First-principles data

[r2SCAN+U] Ti2K3F9 (Cm, #8): net magnetic moment μ = 0.00 μB per atom
[r²SCAN] Ba2FeSbO6 (R-3m): net magnetic moment μ = 0.00 μB per atom
[HSE] BeLi2P4O12 (I-4, #82): net magnetic moment μ = 0.00 μB per atom
[r2SCAN+rVV10] NaCl-type HgTe: net magnetic moment μ = 0.00 μB per atom
[r2SCAN+U] Mn2Cl5 (P21, #4): net magnetic moment μ = 0.00 μB per atom
[r2SCAN+U] V3Rb2Fr2F10 (I4/mmm, #139): net magnetic moment μ = 0.00 μB per atom
[r²SCAN] Al2Ni4ThCe (P-6m2, #187): net magnetic moment μ = 0.00 μB per atom
[r2SCAN+rVV10] CuTeCl (Pm, #6): net magnetic moment μ = 0.00 μB per atom